First-principles data

- Si(111), with one H on each top Si atom, etch step (*Si)GeI3 + HF(g) → *SiH + GeI3F(g) (HF breaking the last Ge-Si back bond), 1.15 nm² cell: HSE06-D3(BJ)//r²SCAN+rVV10 with a CCSD(T) cluster correction (remark: r2SCAN+rVV10 missed its lab check on barriers) intrinsic activation energy (relative to the adsorbed reactant) 2.82 eV, transition state energy with respect to the separated reactants 2.63 eV, reverse reaction barrier with the products still adsorbed 2.54 eV
- amorphous HfO2 with 6.7 OH per nm², reaction C6H11O* + H2O → C6H12O + OH* at a full inhibitor layer of 3-hexyne (bound by hexyne + H* → C6H11*; 2.5 per nm²), 1.19 nm² cell: optB88-vdW//r²SCAN+rVV10 (remark: r2SCAN+rVV10 missed its lab check on layers' densities and losses; one patch of a glass that a learned potential made) Ea from the adsorbed state 0.87 eV, ETS relative to the separated reactants -0.10 eV, E(adsorbed products) − E(separated reactants) -0.18 eV, ΔE_rxn (separated reactants → separated products) 0.66 eV, by-product desorption energy 0.84 eV
- α-cristobalite SiO2(101) surface with a single-silanol density of 4.9 nm⁻², reaction O-Mo(NMe2)3* + H2O → O-Mo(NMe2)2(OH)* + HNMe2 (co-reactant's ligand exchange; following O-H* + Mo(NMe2)4 → O-Mo(NMe2)3* + HNMe2; the grafted Mo is bonded to one O of the surface), 1.63 nm² surface cell: ωB97M-V//r²SCAN+rVV10 with a CCSD(T) cluster correction (remark: r2SCAN+rVV10 missed its lab check on barriers; a lower path may exist) activation barrier from the adsorbed state 0.26 eV, ETS relative to separated reactants -0.32 eV
- clean Si(001)-(2×1), reaction AsH3(g) → AsH2* + H* (dissociative adsorption) at the two atoms of one dimer (bare Ge and bare Ge), 2.36 nm² surface cell: RPBE//r²SCAN+rVV10 (remark: r2SCAN+rVV10 missed its lab check on barriers; the adsorbed state is at another site) activation barrier from the adsorbed state 0.83 eV
- Si3N4 (amorphous, surface NH2: 4.3 nm⁻², surface NH: 4.3 nm⁻²), etch step (*N)3Si(NH2) + H2O(g) → (*N)2Si(NH2)(OH) + *NH (H2O breaking the Si-N back bond), Si site, reactant r(Si-N) = 1.73, 1.73, 1.79, 1.79 Å, rupture of the 1.79 Å bond, A_cell = 1.16 nm²: rev-vdW-DF2//r²SCAN+rVV10 (remark: r2SCAN+rVV10 missed its lab check on barriers; its edge-sharing tetrahedra may be unusually reactive; one patch of a glass that a learned potential made; one site of one small amorphous model; the surface is metastable, as it has a lower form) energy barrier from the adsorbed reactants to the transition state 0.87 eV, TS energy relative to isolated reactants 0.19 eV, back-reaction barrier 1.55 eV
- TiN(111), with a full layer of O in the places of the next N, and H on one O in three, reaction O-H* + Ru(EtCp)(NC4H4) → O-Ru(EtCp)* + pyrrole (Ru(EtCp)(NC4H4) = (ethylcyclopentadienyl)(pyrrolyl)ruthenium), 0.93 nm² cell: optB88-vdW//r²SCAN+rVV10 (remark: r2SCAN+rVV10 missed its lab check on barriers; a higher saddle may lie on the way; an unconfirmed saddle) Ea from the adsorbed state 1.41 eV, ETS relative to the separated reactants -0.07 eV
- bare Cu(111), reaction Si(nBu)(OH)3 → C4H11O3Si* + H* (by C-H scission; Si(nBu)(OH)3 = butyltrihydroxysilane), 0.88 nm² cell: RPBE//r²SCAN+rVV10 (remark: r2SCAN+rVV10 missed its lab check on barriers; crowded by its periodic images) Ea from the adsorbed state 1.85 eV, ETS relative to the separated reactants 2.39 eV
- amorphous Al2O3 surface with an OH density of 7.2 nm⁻², reaction O-H* + Ru(chd)(CO)3 → O-Ru(CO)3(chd·H)* (Ru(chd)(CO)3 = tricarbonyl(1,3-cyclohexadiene)ruthenium), 1.11 nm² supercell: r²SCAN+rVV10 (remark: this method missed its lab check on barriers; a lower path may exist; one patch of a glass that a learned potential made; the slab has a lower form) Ea from the adsorbed state 1.99 eV, ETS relative to the separated reactants 1.05 eV
- amorphous TiO2 with 4.1 OH per nm², reaction OH* + BuSH → SBu* + H2O (BuSH = butanethiol), 1.46 nm² cell: optB88-vdW//r²SCAN+rVV10 (remark: r2SCAN+rVV10 missed its lab check on barriers; one patch of a glass that a learned potential made) Ea from the adsorbed state 0.42 eV, ETS relative to the separated reactants -0.81 eV
- otherwise H-terminated Ge(001)-(2×1), reaction SiH3Cl(g) → SiH3* + Cl* (dissociative adsorption) at the two atoms of one dimer (bare Ge and bare Ge), 2.56 nm² surface cell: HSE06-D3(BJ)//r²SCAN+rVV10 with a ωB97M-V cluster correction (remark: r2SCAN+rVV10 missed its lab check on barriers) activation barrier from the adsorbed state 0.52 eV, ETS relative to separated reactants 0.03 eV, reverse barrier height Eb,rev 1.71 eV, overall energy barrier (largest rise from any state to a later one) 0.52 eV
- bare (110) face of molybdenum, reaction HfCp(NMe2)3 → Hf(NMe2)3* + C5H5* (HfCp(NMe2)3 = (cyclopentadienyl)tris(dimethylamido)hafnium), 1.12 nm² supercell: rev-vdW-DF2//r²SCAN+rVV10 (remark: r2SCAN+rVV10 missed its lab check on barriers; a higher saddle may lie on the way; crowded by its periodic images; the saddle covers only part of the step) Ea from the adsorbed state 0.82 eV, ETS relative to the separated reactants -2.07 eV
- hydrogen-terminated 4H-SiC(0001) with one Si-H bond per top-layer Si atom, etch step (*C)3SiF + HF(g) + H2O(g) → (*C)2SiF2 + *CH + H2O(g) (HF breaking the Si-C back bond, with H2O as the proton's relay), 0.98 nm² surface cell: HSE06-D3(BJ)//r²SCAN+rVV10 (remark: r2SCAN+rVV10 missed its lab check on barriers; on the hexagonally stacked one of this polytype's two terraces; the saddle covers only part of the step) energy barrier from the adsorbed reactants to the transition state 3.21 eV, TS energy relative to isolated reactants 2.46 eV, E(TS) − E(adsorbed products) 1.71 eV, overall activation barrier including desorption (largest uphill energy difference from any state to a later one) 3.22 eV
- hydroxylated (-111) surface of monoclinic ZrO2, with 4.5 bridging OH groups per nm², reaction O-H* + Hf(NMe2)4 → O-Hf(NMe2)3* + HNMe2 (Hf(NMe2)4 = tetrakis(dimethylamido)hafnium), 1.33 nm² supercell: ωB97M-V//r²SCAN+rVV10 (remark: r2SCAN+rVV10 missed its lab check on barriers; includes a rearrangement of the surface) Ea from the adsorbed state 0.62 eV
- bare (0001) face of ruthenium, reaction BuCHCH2 → C6H11* + H* (by C-H scission; BuCHCH2 = 1-hexene), 1.01 nm² supercell: optB88-vdW//r²SCAN+rVV10 (remark: r2SCAN+rVV10 missed its lab check on barriers) Ea from the adsorbed state 0.32 eV, ETS relative to the separated reactants -1.33 eV
- amorphous InGaZnO4 surface with an OH density of 6.9 nm⁻², etch step *Ga + *OH + HF(g) + H2O(g) → *Ga-F + H2O(g) + H2O(g) (HF turning OH into H2O, with H2O as the proton's relay, with its F going to Ga), 1.16 nm² surface cell: r²SCAN+rVV10 (remark: not checked against measurements; no saddle was found; one patch of a glass that a learned potential made; the barrier from the intact adsorbed state is unknown; the surface is metastable, as it has a lower form) activation energy referenced to the starting configuration of the path 0.00 eV, maximum energy climb along the path through desorption, from any state to a later one 1.52 eV
- hydroxylated wurtzite ZnO(0001), with 5.6 bridging OH per nm², reaction O-H* + Hf(NEtMe)4 → O-Hf(NEtMe)3* + HNEtMe (first ligand exchange), 1.08 nm² cell: r²SCAN+rVV10 (remark: this method missed its lab check on barriers; crowded by its periodic images; other bonds change too; the polar slab has an unscreened field) reaction barrier referenced to the starting point of the path 0.18 eV, ETS relative to separated reactants -2.75 eV, reverse activation barrier measured from the adsorbed final state 0.65 eV
- AlN(10-10), with one NH2 on each top Al and one H on each top N, reaction N-AlCl2* + N2H4 → N-AlCl(NHNH2)* + HCl (co-reactant's ligand exchange; following N-H* + AlCl3 → N-AlCl2* + HCl; the grafted Al is bonded to one N and two NH2 of the surface), 0.93 nm² cell: ωB97M-V//r²SCAN+rVV10 (remark: r2SCAN+rVV10 missed its lab check on barriers; a higher saddle may lie on the way) activation barrier from the adsorbed state 0.91 eV, ETS relative to separated reactants 0.26 eV, reverse reaction barrier measured from an intermediate 0.68 eV, overall barrier height, largest energy difference between any state and a later, higher one, counting desorption 1.93 eV
- unpassivated clean GaN(11-20) surface, reaction Zn (adatom) + Ga (top layer) → Zn (top layer) + Ga (adatom) (an adatom's exchange into the top layer), 1.14 nm² surface cell: HSE06-D3(BJ)//r²SCAN+rVV10 (remark: not checked against measurements) activation energy 1.96 eV, reverse barrier height Eb,rev 1.65 eV
- clean Si(001)-(2×1) with one As atom in the nearest equivalent top-layer site not bonded to the reaction site, reaction GeH4(g) → GeH3* + H* (dissociative adsorption) at the two atoms of one dimer (bare Si and bare Si), 2.36 nm² surface cell: RPBE//r²SCAN+rVV10 (remark: r2SCAN+rVV10 missed its lab check on barriers) activation barrier from the adsorbed state 0.35 eV, ETS relative to separated reactants 0.34 eV, reverse barrier height Eb,rev 2.20 eV
- bare (110) face of tungsten, reaction C2H5O* → C2H5* + O* at a full inhibitor layer of ethanol (bound by EtOH → C2H5O* + ½ H2; 6.7 per nm²), 1.48 nm² supercell: optB88-vdW//r²SCAN+rVV10 (remark: r2SCAN+rVV10 missed its lab check on layers' densities and losses; a lower path may exist) activation barrier 0.82 eV
- bare (110) facet of NiAl, etch step ClF3(g) → ClF (on 1 Al) + F (on 1 Al) + F (on 2 Al) (ClF3 breaking its Cl-F bond), 0.92 nm² surface cell: r²SCAN+rVV10 (remark: not checked against measurements; no saddle was found) activation energy referenced to the starting configuration of the path 0.00 eV